Computed values

Task: estimate the r2SCAN+rVV10 result for the reaction MoO2Cl2 → MoO2Cl* + Cl* (with one of the surface's O pulled off it and onto the Mo in the product's settled form) on amorphous HfO₂ slab terminated by 6.7 F per nm² (1.19 nm² cell) (remark: one patch of a glass that a learned potential made; the slab has a lower form).
Answer: d_TS(Mo–O) of the bond formed in the reaction 1.86 Å, d_TS(Cl–Hf) of the bond formed in the reaction 2.80 Å, d_TS(Mo–Cl) of the bond cleaved in the reaction 3.07 Å, lower bound on ν_imag of the transition state 58 cm-1 and zero-point energy correction to the transition-state energy relative to the separated reactants 0.02 eV

Q: What does r2SCAN+rVV10 give for the reaction 2 PC8H18O3* → PC8H18O2* + PC8H17O3* + HO* at a full inhibitor layer of octylphosphonic acid (bound by OctPO3H2 → PC8H18O3* + ½ H2; 5.4 per nm²) on Cu(111) (clean surface) (1.48 nm² cell) (remark: other bonds change too)?
A: The Bader partial charge on the reacting Cu atom in the transition-state structure is 0.04 e, the Bader partial charge on the reacting P atom in the transition-state structure is 2.52 e and the Bader partial charge on the reacting O atom in the transition-state structure is -1.16 e.

Q: What does r2SCAN+rVV10 give for the reaction Ru(EtCp)2 → C14H17Ru* + H* (by C-H scission; Ru(EtCp)2 = bis(ethylcyclopentadienyl)ruthenium) at a full inhibitor layer of aniline (bound by aniline → C6H6N* + ½ H2; 3.3 per nm²) on Ru(101̄0) (clean surface) (0.92 nm² cell) (remark: not checked against measurements; crowded by its periodic images; r2SCAN+rVV10's magnetism here may be an artefact; the inhibitors move aside, over an unknown barrier)?
A: The activation energy E_a referenced to the adsorbed state is 2.36 eV.

Q: What does transition-state theory on optB88-vdW//r2SCAN+rVV10 give for the reaction [C4H9S]* + MoO2Br2 → Br* + [C4H9S]MoO2Br at a full inhibitor layer of butanethiol (bound by BuSH → C4H9S* + ½ H2; 6.1 per nm²) on W(110) (clean surface) (1.48 nm² cell, gas at 10 Pa) (remark: not checked against measurements; from a constrained structure, not a true saddle; the adsorbed precursor is ionized, so this holds only at about one per cell; the separated products may be too high; the top may be a constrained point on the way into the layer; with estimated vibrations)?
A: The log10(r_net / s⁻¹) per site at 250 °C, competing reactions neglected is -26.1, the log10(r_net / s⁻¹) per site at 400 °C, competing reactions neglected is -20.5 and the log10(r_net / s⁻¹) per site at 550 °C, competing reactions neglected is -16.9.

Task: estimate the rev-vdW-DF2//r2SCAN+rVV10 result for the reaction O-H* + RuCpEt(CO)2 → O-RuEt(CO)2* + CpH (RuCpEt(CO)2 = dicarbonyl(cyclopentadienyl)(ethyl)ruthenium) at a full inhibitor layer of bis(dimethylamino)dimethylsilane (bound by SiMe2(NMe2)2 + H* → SiC4H12N* + C2H7N; 2.1 per nm²) on amorphous SiO2 with 4.1 OH per nm² (1.45 nm² cell) (remark: not checked against measurements; an unconfirmed saddle; one patch of a glass that a learned potential made; the slab has a lower form).
Answer: energy of the transition state with respect to the separated reactants 1.78 eV, activation energy E_a referenced to the adsorbed state 2.50 eV and ΔE_TS, inhibited minus uninhibited surface, each at its best site 1.35 eV

Task: estimate the RPBE//r2SCAN+rVV10 result for the reaction CH3S* + H2 → MeSH + H* at a full inhibitor layer of methanethiol (bound by MeSH → CH3S* + ½ H2; 6.2 per nm²) on clean (100)-oriented TiN surface (1.78 nm² cell) (remark: r2SCAN+rVV10 missed its lab check on layers' densities and losses).
Answer: activation energy E_a referenced to the adsorbed state 0.88 eV, energy of the transition state with respect to the separated reactants 1.14 eV, reaction energy to the adsorbed products, relative to the separated reactants 0.85 eV, reaction energy from the separated reactants to the separated products 0.64 eV and E_des of the gaseous product -0.21 eV